Fe on W's site beside an adatom of H in free-standing monolayer 2H-WSe2 / rev-vdW-DF2 (remark: the same atoms are lower as another defect; its spin or shape changed in this method; a lower bound, as the guest's own compounds aren't counted; not checked against measurements) / W-rich neutral formation energy relative to bcc Fe for Fe and gas-phase H2 for H: 2.65 eV / Se-rich neutral formation energy relative to bcc Fe for Fe and gas-phase H2 for H: 1.17 eV
NH on S's site in free-standing monolayer 2H-MoS2 / HSE06 (remark: a lower bound, as the guest's own compounds aren't counted; not checked against measurements) / E_f(q=0) under Mo-rich conditions with N and H from N2 and H2 gas, respectively: -1.18 eV / E_f(q=0) under S-rich conditions with N and H from N2 and H2 gas, respectively: 0.28 eV
isolated lithium adatom on an unsupported 2H-WS2 monolayer / HSE06 (remark: depends on the cell's size; not checked against measurements) / zero-charge defect formation energy, bcc lithium metal reservoir: 0.25 eV
Te-site Al in free-standing 2H-MoTe2 single layer / HSE06 (remark: a lower bound, as the guest's own compounds aren't counted; not checked against measurements) / E^f(q = 0) at the Mo-rich limit, Al chemical potential set by bulk fcc Al: 1.74 eV / E^f(q = 0) at the Te-rich limit, Al chemical potential set by bulk fcc Al: 2.24 eV
Si on Mo's site in free-standing monolayer 2H-MoSe2 / r2SCAN+rVV10 (remark: not checked against measurements) / formation energy when neutral (from diamond-structure Si and bcc Mo): 3.75 eV
substitutional S on the N site (S_N) in freestanding monolayer h-BN / HSE06 (remark: depends on the cell's size; a lower bound, as the guest's own compounds aren't counted; not checked against measurements) / neutral defect formation energy under B-rich conditions, with μ_S referenced to α-S: 2.26 eV / neutral defect formation energy under N-rich conditions, with μ_S referenced to α-S: 4.93 eV